Relaxed structures from a DFT study of Zn on Al's site near the interface of amorphous Al2O3 on amorphous InGaZnO4

They can include metastable forms and reference structures, such as a clean host or a free molecule. Learned potentials proposed many of the starting structures, and made any amorphous part.

A periodic cell (Al103Ga40In40O316Zn41, net moment 1 μB), relaxed in HSE06:
540
Lattice="11 11 0 -11 11 0 0 0 25.6374" pbc="T T T"
O 7.564 9.44 0.238
O -3.426 9.476 0.212
O 0.251 9.926 0.225
Ga -2.654 3.84 0.294
Ga -2.68 14.745 0.297
O 0.289 20.922 0.26
In 2.598 14.955 0.48
In 2.683 3.769 0.56
O 5.682 7.164 0.642
Zn 6.916 11.223 0.634
O -5.298 7.216 0.664
Zn -4.078 11.235 0.672
Zn -7.399 11.446 0.659
Zn 3.526 11.549 0.661
In -1.601 9.111 1.04
In -1.59 20.081 1.047
Ga -5.312 5.315 1.068
O -1.958 5.378 1.141
In -7.413 7.518 1.074
In 3.56 7.468 1.066
O 1.396 7.775 1.147
Ga -5.306 16.284 1.072
O -2.012 16.323 1.071
In -0.042 17.129 1.141
O 1.395 18.696 1.113
O -5.151 14.207 1.169
O 5.793 14.206 1.159
O 3.842 5.333 1.31
In -0.05 6.253 1.302
O 3.838 16.403 1.285
O -1.937 2.726 1.6
O -7.666 9.768 1.626
O 3.339 9.81 1.564
O 3.032 13.208 1.629
O -1.909 13.681 1.614
Zn 0.001 13.884 1.621
Zn -0.04 2.911 1.652
O 0.39 11.949 1.726
O -7.788 13.079 1.712
O 0.395 0.975 1.773
Zn 1.461 9.708 1.832
Zn -9.545 9.599 1.851
O 0.96 4.504 2.112
O 0.923 15.473 2.182
O -5.213 11.263 2.33
O 5.82 11.271 2.318
O -2.213 10.595 2.474
O 8.817 10.556 2.489
O -1.343 18.527 2.517
O -1.363 7.605 2.552
Ga -5.271 13.086 2.561
Ga 5.817 13.094 2.553
O -4.619 5.554 2.859
O -4.617 16.562 2.861
Zn -2.556 16.794 2.925
Zn -2.576 5.807 2.98
O -6.7 7.683 3.095
O 4.274 7.683 3.066
Ga -0.646 11.311 3.088
Ga 10.375 11.275 3.111
In 4.279 9.87 3.432
Ga 2.849 13.019 3.429
Zn -2.159 2.851 3.518
O 0.404 9.752 3.507
In -6.738 9.856 3.509
Ga -8.156 12.971 3.492
Zn -2.193 13.859 3.512
O 0.411 20.706 3.51
O 1.014 6.704 3.665
O 1.07 17.704 3.711
O -3.884 13.05 3.801
O 7.163 13.037 3.81
Ga 1.358 4.864 3.947
O -6.419 13.672 3.919
O 4.606 13.652 3.872
Ga -0.262 8.021 3.981
Zn -6.007 15.675 3.98
Zn 5.003 15.659 3.979
Ga 1.351 15.858 3.966
Ga -0.26 18.951 3.954
In -3.631 10.912 4.135
In 7.38 10.893 4.127
O 2.917 11.338 4.106
O -8.088 11.325 4.229
O 1.569 2.994 4.272
O -1.684 4.532 4.276
Zn 2.853 7.113 4.252
In -4.984 7.321 4.299
In 6.008 7.318 4.287
O -1.712 15.542 4.26
Zn 2.888 18.087 4.279
O -4.971 9.38 4.436
O 6.021 9.371 4.393
O 1.635 13.989 4.362
O -0.904 1.446 4.499
O -0.914 12.464 4.49
O 3.195 5.173 4.558
O 3.215 16.156 4.566
O -3.097 6.884 4.997
Zn 1.628 10.201 5.038
O -3.112 17.908 5.016
O -8.031 8.797 5.145
O 2.949 8.812 5.122
Zn -9.411 10.125 5.07
O -2.253 10.06 5.495
O 8.745 10.068 5.508
Ga -5.283 13.413 5.509
Ga 5.697 13.389 5.501
O -4.83 15.22 5.53
O 6.18 15.189 5.526
Zn 0.122 2.958 5.663
Zn 0.118 13.954 5.674
O -0.374 19.105 5.745
O -0.37 8.114 5.771
O 0.868 4.912 5.871
O 6.563 11.859 5.932
O 0.854 15.904 5.885
In -2.755 4.988 5.966
O -4.413 11.886 5.953
In -2.757 16.014 5.957
O -5.939 6.828 6.132
O 5.037 6.829 6.116
In 2.793 4.064 6.4
In 2.784 15.025 6.375
In -1.24 11.532 6.492
In 9.765 11.537 6.5
In -2.353 8.224 6.579
O -6.855 13.345 6.594
O 4.135 13.315 6.583
In -2.346 19.23 6.577
Zn 0.274 6.53 6.733
O -10.19 10.733 6.743
O 0.815 10.735 6.726
Zn 0.281 17.538 6.727
In -7.125 8.285 6.949
In 3.859 8.293 6.928
O -1.264 2.605 7.045
O -1.268 13.59 7.047
Zn -8.24 11.941 7.091
Zn 2.737 11.938 7.126
O 1.498 2.541 7.16
O 1.489 13.53 7.189
O -6.843 10.388 7.296
O 4.143 10.388 7.291
Zn -5.368 5.389 7.395
O -1.614 6.298 7.368
Zn -5.362 16.401 7.386
O -1.608 17.306 7.372
O 1.725 7.686 7.616
O 1.727 18.696 7.624
In -4.629 10.818 7.676
In 6.368 10.817 7.67
O -3.572 4.431 7.797
O -3.948 8.808 7.807
O 7.054 8.813 7.806
O -3.565 15.43 7.786
Ga 0.811 9.302 7.916
Ga 0.817 20.31 7.941
O 3.99 4.509 8.023
O 3.985 15.489 7.999
O -2.562 11.413 8.159
O 8.436 11.422 8.157
In -2.91 13.555 8.516
In 8.088 13.557 8.522
Ga -6.585 13.72 8.567
Ga 4.415 13.717 8.559
O -0.87 9.055 8.658
O -4.916 12.893 8.663
O 6.083 12.888 8.653
O -0.872 20.058 8.657
In 0.245 3.016 8.802
In 0.243 14.015 8.818
Zn -2.444 5.511 9.024
O -6.8 8.328 9.036
O 4.198 8.324 9.02
Zn -2.441 16.508 9.017
O -7.667 12.168 9.102
O 3.338 12.165 9.115
Ga -7.113 10.224 9.191
Ga 3.885 10.216 9.186
O -5.086 6.113 9.282
O 5.918 6.112 9.274
O 1.974 9.765 9.343
O -9.021 9.77 9.362
O -0.03 1.091 9.538
O -1.556 3.793 9.638
Zn 2.249 7.598 9.583
In 6.295 8.139 9.643
O -0.029 12.091 9.557
O -1.559 14.791 9.64
Zn 2.25 18.593 9.589
In -4.703 8.139 9.652
O -5.297 10.384 9.783
O 5.7 10.38 9.779
O 1.655 3.902 10.013
In -1.628 10.926 9.998
In 9.37 10.929 9.995
O 1.662 14.902 10.017
Zn -9.327 11.521 10.14
Zn 1.673 11.505 10.146
O -2.675 7.061 10.23
Ga -1.016 7.912 10.165
O -2.676 18.056 10.226
Ga -1.019 18.904 10.154
Ga 4.693 5.298 10.36
O 0.481 6.927 10.403
O -6.495 14.439 10.378
O 4.514 14.439 10.372
Ga 4.701 16.297 10.38
O 0.481 17.924 10.402
Zn -4.857 12.235 10.561
Zn 6.138 12.233 10.555
O -2.907 12.502 10.594
O 8.09 12.505 10.591
O 3.216 6.431 10.764
O 3.22 17.431 10.772
Ga 2.853 3.037 11.194
Ga 2.865 14.027 11.188
O -1.253 9.378 11.325
O -1.259 20.373 11.312
In 1.175 5.331 11.616
In 1.185 16.323 11.61
In -1.805 2.847 11.743
O -8.822 12.424 11.717
O 2.18 12.422 11.715
In -1.806 13.842 11.747
O -7.614 9.367 11.863
O 3.379 9.361 11.853
O -5.557 5.938 12.037
O 5.441 5.933 12.023
Zn -3.454 6.278 11.985
Ga -6.775 7.523 11.99
Ga 4.224 7.519 11.982
O -5.105 8.49 11.956
O 5.892 8.487 11.951
Zn -3.462 17.269 11.972
O -5.742 12.218 12.242
O 5.253 12.214 12.237
O -0.054 3.694 12.271
O -0.053 14.687 12.27
O -2.884 4.521 12.397
Zn -6.009 10.334 12.429
Zn 4.984 10.33 12.421
O -2.881 15.52 12.402
O 2.831 4.276 12.519
O 2.841 15.265 12.514
O -0.869 1.087 12.787
O -0.868 12.084 12.799
Ga 0.951 1.267 13.068
Ga -1.205 8.95 13.131
Ga 0.953 12.274 13.066
Ga -1.208 19.934 13.109
O -2.7 7.765 13.219
O -2.705 18.755 13.212
Ga -8.714 9.114 13.345
Ga 2.288 9.108 13.344
Zn 4.354 4.903 13.436
O 0.542 8.283 13.446
Zn 4.35 15.902 13.443
O 0.543 19.279 13.428
O 3.275 7.358 13.52
O 3.264 18.357 13.521
O 0.595 16.613 13.648
O 0.57 5.625 13.655
Ga -5.058 13.041 13.697
Ga 5.936 13.038 13.692
Ga -4.311 8.442 13.771
Ga 6.685 8.435 13.762
O -3.208 13.185 13.781
O 7.786 13.182 13.771
O -9.465 10.75 13.93
O 1.554 10.757 13.917
O -5.122 14.844 14.023
O 5.875 14.84 14.019
Al 0.064 4 14.063
Al -3.244 4.058 14.059
O -4.751 10.191 14.08
O 6.242 10.183 14.075
Al 0.067 14.998 14.059
Al -3.24 15.058 14.065
O 1.019 2.538 14.34
O 1.02 13.538 14.346
O -1.505 9.941 14.626
O 9.488 9.939 14.594
Al 0.637 6.986 14.675
Al 0.656 17.981 14.655
O -1.558 3.8 14.843
In -1.688 12.07 14.799
In 9.304 12.07 14.786
O -1.55 14.814 14.849
O -3.521 5.583 15.035
O -3.52 16.576 15.046
O -7.888 9.23 15.117
O 3.124 9.233 15.115
O -5.259 7.61 15.217
O 5.756 7.604 15.225
Al -7.35 7.509 15.333
Al 3.652 7.508 15.333
O 4.138 5.701 15.352
O 5.319 12.449 15.375
O -5.677 12.456 15.378
O 4.134 16.701 15.354
O -0.798 7.244 15.648
O -0.795 18.236 15.602
O 1.983 6.775 15.746
Al -9.048 10.435 15.673
Al 1.966 10.449 15.656
Al -4.811 10.937 15.68
Al 6.186 10.929 15.674
O 3.085 3.408 15.843
Al -5.161 5.688 15.817
Al -5.16 16.686 15.826
O 1.981 17.777 15.752
O 3.085 14.412 15.851
Al -1.162 19.972 16.044
Al 1.418 2.528 16.087
O 0.675 4.269 16.098
Al 2.462 5.052 16.09
Al -2.375 6.505 16.078
Al -1.162 8.984 16.101
Al 1.419 13.533 16.095
O 0.678 15.275 16.109
Al 2.46 16.056 16.101
Al -2.354 17.493 16.063
O -3.174 11.329 16.225
O 7.825 11.315 16.217
O -8.749 12.001 16.316
O 2.261 12.009 16.319
O 8.203 8.249 16.376
O -2.82 8.264 16.365
O 0.49 9.674 16.368
Al -6.394 13.765 16.42
Al 4.606 13.761 16.418
O 0.466 20.659 16.387
O -0.466 1.869 16.455
O -0.458 12.882 16.467
Al -1.17 3.567 16.66
Al -1.161 14.584 16.669
O 5.541 9.748 16.799
O -5.469 9.758 16.798
O -5.241 15.102 16.782
O 5.757 15.1 16.764
Al -4.496 8.221 16.929
Al 6.523 8.216 16.933
O -2.072 5.131 17.189
O -2.91 13.819 17.248
O 8.082 13.797 17.246
O -2.055 16.151 17.205
O -4.337 6.396 17.344
O -7.029 7.668 17.298
O 3.966 7.665 17.296
O -4.329 17.388 17.363
Al -3.716 4.307 17.614
Al -3.704 15.332 17.624
O -8.27 10.161 17.695
O 2.747 10.174 17.704
Al 7.907 12.142 17.776
Al -3.094 12.165 17.778
O 2.526 5.217 17.857
Al -6.805 9.315 17.853
Al 4.201 9.309 17.85
O -6.701 12.933 17.93
O 4.316 12.941 17.938
O 2.529 16.222 17.87
O 1.541 2.58 18.055
Al 1.003 9.596 18.075
Al -8.365 12.056 18.148
Al 2.652 12.066 18.149
O 1.55 13.587 18.069
Al 0.985 20.578 18.098
Al 2.732 6.88 18.33
Al 2.748 17.883 18.346
O -0.673 3.516 18.49
O 1.376 7.958 18.549
O -0.81 9.111 18.518
O -0.667 14.523 18.504
Al -0.108 1.789 18.636
Al 1.152 4.308 18.623
O -4.506 11.543 18.647
Al -0.102 12.8 18.642
Al 1.159 15.315 18.643
O 1.388 18.948 18.584
O -0.792 20.096 18.602
O -4.292 8.488 18.714
O 6.734 8.491 18.715
O 6.497 11.53 18.653
O -10.121 11.205 18.832
O 0.876 11.211 18.831
O -1.667 11.826 18.752
O 9.333 11.805 18.753
O 0.124 5.754 18.883
O 0.126 16.755 18.914
Al -3.803 6.777 19.136
Al -1.551 5.071 19.164
O -2.059 6.861 19.245
Al -0.304 7.448 19.243
Al -1.534 16.056 19.218
Al -3.791 17.784 19.15
O -3.56 4.761 19.308
O -3.528 15.749 19.334
O -2.054 17.837 19.34
Al -0.299 18.444 19.298
Al -5.879 12.515 19.468
Al 5.139 12.518 19.481
O 4.551 9.345 19.637
O -6.452 9.36 19.638
Al -1.507 10.309 19.636
Al 9.489 10.309 19.676
Al -4.618 9.971 19.788
Al 6.383 9.963 19.796
O 3.451 6.742 19.944
O -7.656 11.894 19.889
O 3.344 11.9 19.888
O 3.49 17.741 19.949
O 1.894 4.233 20.318
O 5.945 6.388 20.344
O 1.895 15.252 20.346
O 0.453 1.912 20.428
O -5.02 6.399 20.384
O 0.463 12.924 20.446
O -5.014 13.813 20.447
O -2.994 10.16 20.485
O 7.996 10.159 20.512
O 6.011 13.799 20.474
Al -6.137 7.772 20.744
Al 4.84 7.762 20.739
Al -10.026 11.207 20.721
Al 0.982 11.205 20.711
Al -4.849 15.63 20.786
Al 6.192 15.625 20.811
O -1.337 4.802 20.891
O -8.933 9.766 20.862
O 2.075 9.761 20.851
Al -7.245 10.479 20.944
Al 3.761 10.485 20.933
O -5.42 11.364 20.875
O 5.569 11.35 20.877
O -1.224 15.715 20.95
Al 2.937 5.471 21.048
O 0.108 7.497 20.971
O 0.108 18.486 21.025
O -0.55 10.375 21.069
Al 2.969 16.481 21.061
O -0.558 21.394 21.11
Al 1.271 3.015 21.455
O -4.797 8.808 21.457
O 6.198 8.773 21.458
Al 1.317 14.007 21.471
O 4.372 4.578 21.636
O 4.392 15.578 21.649
Al 0.008 5.792 21.756
Al 1.658 8.168 21.762
Al 6.622 12.649 21.838
Al -4.396 12.673 21.799
Al 0.067 16.787 21.814
Al 1.666 19.183 21.783
O -7.375 8.249 22.01
O 3.602 8.206 22.013
O 1.792 6.259 22.144
Al -3.392 9.627 22.119
Al 7.589 9.611 22.139
O 1.839 17.292 22.149
O -2.736 13.354 22.234
O -3.784 4.828 22.332
O 8.292 13.301 22.263
O -3.812 15.858 22.301
Al -2.051 4.185 22.405
Al -2.128 15.203 22.386
O 0.257 3.986 22.471
O -9.991 11.492 22.534
O 0.997 11.475 22.523
O -8.348 13.509 22.533
O 2.703 13.454 22.5
O 0.458 14.988 22.631
O 3.854 10.918 22.745
O -7.129 10.967 22.745
Al -0.388 10.247 22.856
Al -6.853 14.372 22.91
Al 4.162 14.36 22.912
Al -0.377 21.277 22.896
O -1.932 9.091 22.985
O 9.063 9.104 23.013
O -3.987 11.118 22.989
O 6.957 11.07 23.002
O -1.205 5.981 23.074
O -5.387 13.392 23.111
O 5.619 13.385 23.135
O -1.204 16.951 23.093
O 0.766 8.863 23.272
Al -8.528 11.88 23.308
Al 2.466 11.85 23.295
O 0.774 19.88 23.286
O 5.034 6.421 23.62
O -5.929 6.465 23.629
Al -6.839 7.916 23.635
Al 4.136 7.877 23.636
Al -4.382 5.759 23.72
Al -5.633 10.844 23.702
Al 5.33 10.802 23.723
Al -4.411 16.752 23.715
Al -1.703 7.481 23.766
Al -2.302 12.72 23.845
Al -1.713 18.476 23.761
Al 8.721 12.77 23.918
O -1.777 3.541 24.239
O -3.397 7.179 24.201
O -5.63 9.145 24.234
O -1.008 11.535 24.162
O 10.055 11.602 24.242
O -1.682 14.544 24.185
O -3.415 18.164 24.186
Zn 0.173 3.984 24.318
O 5.336 9.101 24.254
Al 0.105 14.927 24.317
O -6.905 14.454 24.68
O 4.074 14.473 24.677
O 2.804 7.979 24.761
O 2.845 19.061 24.769
O 2.125 11.525 24.949
Al 1.037 8.423 25.015
O -8.823 11.515 24.966
Al -5.257 13.637 25.008
Al 5.708 13.592 25.028
Al 1.055 19.41 25.015
O -4.291 15.601 25.103
O -4.268 4.664 25.16
O -0.714 7.666 25.241
Al -4.446 8.222 25.184
Al 6.543 8.201 25.194
O -5.778 11.801 25.206
O 5.157 11.781 25.205
O 7.471 12.895 25.193
O -3.481 12.957 25.169
O 1.008 16.12 25.217
O -0.725 18.678 25.227
O 1.2 5.277 25.35
O 0.56 13.565 25.329
O 0.829 2.638 25.513
Al 0.422 11.748 25.478
Al 0.496 0.773 25.552
